First-principles data

| compound | symmetry | method | result |
|---|---|---|---|
| Mg4Pd3Bi | P4/mmm | r²SCAN | occupied Pd d-band width (central 80% of states) 2.36 eV |
| Na2FeSe2 | No. 72 | r²SCAN | density ρ 3.75 g/cm^3; energy above the lowest-energy combination of other phases -13 meV atom⁻¹; E_coh per atom 3.35 eV/atom |